Simulation summary

[r²SCAN] Zr2Co2Ni (C2/c): formation enthalpy = -0.19 eV/atom
[r²SCAN] Rh6La3Sb2 (Im-3m): formation enthalpy = -0.81 eV/atom
[r²SCAN] Lu2GeO5 (Pnma): formation enthalpy = -3.14 eV/atom
[r²SCAN] Al2CuNb (P4/mmm): formation enthalpy = -0.39 eV/atom
[r²SCAN] Pt8MgSr3 (R3m): formation enthalpy = -0.86 eV/atom
[r²SCAN+rVV10] C24H24O18Yb2 (P-1): formation enthalpy = -0.81 eV/atom
[r²SCAN] Ca3PtIn5 (P-62m): formation enthalpy = -0.67 eV/atom
[r²SCAN] Sn3InPd (C2/m): formation enthalpy = -0.12 eV/atom
[r²SCAN+rVV10] SnTlBr2F (P21/m): formation enthalpy = -1.36 eV/atom
[r²SCAN] PtRaTeO6 (P312): formation enthalpy = -1.53 eV/atom
[r²SCAN] Sc8P3NS3 (R-3m): formation enthalpy = -1.79 eV/atom
[r²SCAN] PaPtKS3 (Cmcm): formation enthalpy = -1.51 eV/atom